Computed values

formula & symmetry & functional & remark & result \\
\hline
CsLaTl$_2$I$_6$ & R3, No. 146 & MS1 & - & hole effective mass m$_h$* harmonically averaged over directions 0.982 m_0 \\
LiZn$_2$AlSe$_4$ & I$\bar{4}$, No. 82 & DFT (PBEsol) & - & hole effective mass m$_h$* harmonically averaged over directions 0.415 m_0; isotropic shear modulus μ (Hill approximation) 22.90 GPa; E$_{VRH}$ 59.98 GPa; elastic stiffness constant C$_{11}$ 71.59 GPa; elastic stiffness constant C$_{12}$ 43.52 GPa \\
CdZnSi$_2$Sb$_2$P$_2$ & C2, No. 5 & SCAN+rVV10 & - & hole effective mass m$_h$* harmonically averaged over directions 0.188 m_0; formation energy referenced to the I$\bar{4}$ phases of CdZnSi$_2$P$_4$ and CdZnSi$_2$Sb$_4$ 68.42 meV per atom \\
PtSnS$_2$Se & C2/m, No. 12 & r2SCAN+rVV10 & - & hole effective mass m$_h$* harmonically averaged over directions 0.883 m_0; isotropic shear modulus μ (Hill approximation) 13.87 GPa; E$_{VRH}$ 35.98 GPa; Hill-averaged Poisson ratio 0.297 \\
Sc$_2$O$_2$BrI & P4mm, No. 99 & MS1 & - & hole effective mass m$_h$* harmonically averaged over directions 0.583 m_0 \\
Mg$_2$Cd$_2$HgSe$_5$ & Imm2, No. 44 & r2SCAN+SOC & - & hole effective mass m$_h$* harmonically averaged over directions 0.330 m_0 \\
BaSrTe2 & R3m & DFT (r2SCAN) & - & hole effective mass m$_h$* harmonically averaged over directions 0.409 m_0 \\
CuC2NH2I & P-1 & PBEsol+D3 & doubtful & hole effective mass m$_h$* harmonically averaged over directions 1.115 m_0 \\